EAM (force field) gives the intermetallic Co2PtNi8 (001) surface (space group No. 12) (16.1 Å film) a surface energy of 2.25 J/m^2.
DFT-HSE06 gives the intermetallic CaPt2Ga2 (100) surface (space group No. 129) (4.1 Å film) a calculated band gap of 0.00 eV.
DFT-HSE06 gives the (010) surface of titanium ruthenium silicide TiRuSi (space group No. 62) (7.9 Å film) (remark: doubtful: it includes the strain energy of another functional's geometry) a surface energy of 2.87 J/m^2.
HSEsol predicts that cobalt at the ruthenium position in SrRu2SiP (space group No. 107) (1 in 10) has a D(E) averaged from about 0.4 eV below to about 0.4 eV above EF of 0.295 states/eV per atom.